bare Ru(0001), reaction C4H10O3P* + H2 → BuPO3H2 + H* at a full inhibitor layer of butylphosphonic acid (bound by BuPO3H2 → PC4H10O3* + ½ H2; 5.7 per nm²), 1.57 nm² cell, gas at 10 Pa / transition-state theory on rev-vdW-DF2//r2SCAN+rVV10 (remark: r2SCAN+rVV10 missed its lab check on layers' densities and losses; includes a rearrangement of the surface) / Arrhenius activation energy of the reaction from the adsorbed state (250 °C) 0.85 eV / log10 of the rate constant of the reaction from the adsorbed state in s⁻¹ (250 °C) 4.0
a-SiO$_2$ with 4.1 OH/nm², etch step (*O)2SiF2 + H2O(g) → (*O)SiF2(OH) + *OH (H2O breaking the Si-O back bond), one Si at the site coordinated before the step to F at 1.58 and 1.58 Å and O at 1.59 and 1.61 Å, 1.45 nm² simulation cell / transition-state theory on HSE06-D3(BJ)//r2SCAN+rVV10 (remark: r2SCAN+rVV10 missed its lab check on barriers; one patch of a glass that a learned potential made; one site of one small amorphous model; the reference surface relaxed to a lower form; the surface is metastable, as it has a lower form) / log10 of the rate of crossing the barrier in s⁻¹ (from the gas at 1 Torr, per free site, 25 °C) -7.9 / log10 of the rate of crossing the barrier in s⁻¹ (from the gas at 1 Torr, per free site, 250 °C) -3.7 / log10 of the rate of crossing the barrier in s⁻¹ (from the gas at 1 Torr, per free site, 600 °C) -1.4 / log10 of the rate constant of crossing the barrier in s⁻¹ (from the adsorbed state, 25 °C) -1.8 / log10 of the rate constant of crossing the barrier in s⁻¹ (from the adsorbed state, 250 °C) 4.4 / log10 of the rate constant of crossing the barrier in s⁻¹ (from the adsorbed state, 600 °C) 7.7
Ba$_2$HfO$_4$ member of the Ruddlesden-Popper homologous series, film orientation: (001), biaxial strain: -2%, SG: I4/mmm, axes: ideal RP cell, a ≤ b, T: 0 K, single domain, constant strain / DFT (LDA) (remark: not checked against measurements) / mean static permittivity 26.6 / static permittivity normal to the film 21.7 / static permittivity along a 29.0 / static permittivity along b 29.0 / static permittivity along c 21.7
amorphous In-Ga-Zn-O (In:Ga:Zn = 4:2:3), O atom (bonded to 2 In and 2 Ga; 2.81 Å from the defect) at an O vacancy (charge +2; the missing O was bonded to 2 In and 2 Ga; nearest metals Ga at 2.3 Å, In at 2.3 Å, Ga at 2.6 Å, In at 2.6 Å and In at 3.4 Å) / HSE06 on r2SCAN geometries (remark: such values missed their lab check; a learned potential made the glass) / quadrupole coupling C_Q of ¹⁷O 3.02 MHz
amorphous In-Ga-Zn oxide (In:Ga:Zn = 1:1:2), O atom (of a hydroxyl; neighbours Zn at 2.00 Å (which has 4 O), Zn at 2.04 Å (4 O), In at 2.39 Å (6 O); H at 0.967 Å; 0.97 Å from the defect) at an O vacancy holding two H (charge +2; as one H on metal and a hydroxyl; the missing O was bonded to 2 In and 2 Zn; nearest metals In at 2.0 Å, Zn at 2.5 Å, In at 2.8 Å, Zn at 3.1 Å and Zn at 3.5 Å) / LAK on r2SCAN geometries (remark: such values missed their lab check; a learned potential made the glass) / quadrupole coupling C_Q of ¹⁷O -6.57 MHz / field-gradient asymmetry η 0.17
SiMeCl3 adsorbed on bare RuAl(110), not dissociated, surface concentration 1.00E14 cm-2 / rev-vdW-DF2 (remark: the same calculation in r2SCAN+rVV10 missed its lab check; at best metastable, as a reacted form is lower in r2SCAN+rVV10) / adsorption energy (negative if bound) -0.81 eV
hexagonal tungsten carbide (WC) (P-6m2), unsupported nanowire of diameter 1.21 nm with its axis along [2-1-10], made, 32 atoms per unit cell, composition W$_{16}$C$_{16}$ / DFT (r2SCAN) (remark: magnetic here, unlike the bulk, perhaps spuriously; functionals differ widely on its moments; its moments gain little, and may vanish with more k-points) / largest atomic magnetic moment 0.28 μB / lowest atomic magnetic moment (negative if opposed to the largest) -0.02 μB / net sum of the atomic magnetic moments (per 32-atom cell) 0.75 μB
gaseous RuOF3, name: trifluorooxoruthenium / binary-encounter-Bethe (BEB) theory on Hartree-Fock orbitals with an ωB97M-V threshold (remark: not checked against measurements; Hartree-Fock's electronic state may differ from DFT's) / electron-impact ionization rate coefficient (Maxwellian electrons, kT = 2 eV) 2e-17 m³/s / electron-impact ionization rate coefficient (Maxwellian electrons, kT = 3 eV) 2.9e-16 m³/s / electron-impact ionization rate coefficient (Maxwellian electrons, kT = 5 eV) 3.4e-15 m³/s / electron-impact ionization rate coefficient (Maxwellian electrons, kT = 10 eV) 2.9e-14 m³/s
AlHMe2 adsorbed on Si(100)-(2×1), with one H on each dimer atom, coverage 0.85 per nm², intact / r2SCAN+rVV10 (remark: at best metastable, as a reacted form is lower in r2SCAN+rVV10) / deformation energy of the surface 0.02 eV / deformation energy of the adsorbate 0.02 eV / interaction energy of the deformed adsorbate and surface -0.73 eV / nonlocal dispersion term of the adsorption energy -0.31 eV
SiGe (space group F-43m) doped with P to 1.5×10²¹ cm⁻³ (6.25% substitution of Si), ordered alloy, neutral dopants in a periodic supercell, undoped r2SCAN lattice parameters, without SOC / HSE06 on r2SCAN geometries (remark: not checked against measurements) / Fermi level above the conduction band edge (undoped host with as many electrons in rigid bands) 0.370 eV / density of states at the Fermi level (undoped host with as many electrons in rigid bands) 6.8e+21 per eV per cm³
hydroxylated m-HfO$_2$(-111), OH_t = 2.3 nm⁻² and OH_br = 2.3 nm⁻² (t = terminal, br = bridging), reaction O-HfCl3* + H2O → O-HfCl2(OH)* + HCl (co-reactant's ligand exchange; following O-H* + HfCl4 → O-HfCl3* + HCl; the grafted Hf is bonded to two O and one OH of the surface), lateral cell area of 1.31 nm² / ωB97M-V//r2SCAN+rVV10 (remark: not checked against measurements) / adsorption energy before reaction (negative if bound) -1.45 eV / reaction energy (from the separated reactants to the separated products) -0.14 eV
polar dissociation of an isolated SiClBrI molecule to SiBrI⁺ and Cl⁻ by electron impact / ωB97M-V//ωB97X-D3(BJ) (remark: not checked against measurements) / thermochemical threshold energy at 0 K 8.23 eV